First-principles data

Ca₂GaPd₃ (R3̄m) by LDA → ΔEf -0.83 eV per atom
Al₂S₈Zn₅ (I4̄m2) by GGA-PBEsol (remark: without LO-TO splitting) → highest optical phonon frequency at Γ 480 cm^-1
CuHg2AlS4 (I-42m) by r²SCAN → volumetric mass density 5.878 g/cm^3, mean nearest-neighbour distance 2.354 Å, unit-cell parameter a 5.537 Å, c lattice constant 11.43 Å, average distance from the S site to its 4 nearest neighbors 2.430 Å
V6WGe (Pm-3) by GAM → volume per atom 13.8 Å^3/atom
LiTlZrF6 (P312), +1.5% biaxial strain in the (0001) plane by LDA → computed bandgap energy 5.32 eV
kesterite-type Cu₂GeTe₄Zn, -0.5% biaxial strain in the (001) plane by HSE06 → computed bandgap energy 0.72 eV
Mg2Zn2STe2Se (Pm) by r2SCAN+SOC → computed bandgap energy 1.18 eV
AlAs₅GaIn₂Sb (Cm), +4.5% uniaxial strain along [001] by GGA-PBEsol → lowest optical-branch frequency at the BZ center (negative for an imaginary mode) 38.74 cm^-1